Calculated properties

When the (010) surface of RbCO2 (Pbam) (16.9 Å film) is calculated with SevenNet-0+D3(BJ) (machine-learned potential), the surface energy is 1.22 J/m2.
When N incorporated on the O sublattice (N(O)) in Pb2OClI (C2/m, monoclinic) (1 of 6 replaced) is calculated with HISS, the calculated energy gap between occupied and unoccupied states is 1.912 eV, the net magnetic moment of the simulation cell (spin only) is 1 μB and the largest single-site spin moment (m_max) is 0.709 μB.
When a sheet of TiV2Se6 (C2/m) (1 layer) is calculated with rVV10, the average nearest-neighbour interatomic distance is 2.518 angstrom, the height difference Δz between the highest and lowest atoms is 3.197 angstrom, the cell parameter a is 3.456 angstrom and the length of lattice vector b is 18.00 angstrom.
We ran WC on Bi incorporated on the Se sublattice (Bi(Se)) (site 2 of 2) in niobium diselenide (P6_3/mmc, hexagonal) (1 of 32 replaced) (remark: doubtful: the cells may differ in a second way, such as a distortion that only some of them made, so their differences needn't come from the stated change) and found that its DOS within ~0.4 eV of E_F is 0.627 states/eV per atom.
When PdNi2Si2 (P4/mbm) is calculated with DFT-r2SCAN, the DOS within ~0.4 eV of E_F is 0.164 states/eV per atom.
When MgPt2Al (I4/mmm) is calculated with DFT-r2SCAN, the atomic volume is 14.8 A^3/atom.
When a 2D form of α-titanium trichloride (2-layer stack) is calculated with r2SCAN+rVV10, the E_vac − E_VBM is 5.62 eV.
When ZrTaSe2Te2 (P-3m1) is calculated with r2SCAN+D3(BJ), the DOS within ~0.4 eV of E_F is 0.390 states/eV per atom.